Simulation summary

[optB88-vdW//rev-vdW-DF2] decomposition of CO* into C* and O* over Mo(321) with a pre-existing adlayer of 9.0 CO/nm², surface cell area 1.11 nm² (remark: the same calculation in rev-vdW-DF2 missed its lab check on clean surfaces' barriers; the layer has a lower arrangement that the search missed; the surface itself rearranges; counts from the reactant's rearranged layer; the search may have missed a lower arrangement of the layer; no saddle was found on the path): gas-referenced peak energy of the proposed pathway relative to that on the bare surface = 0.32 eV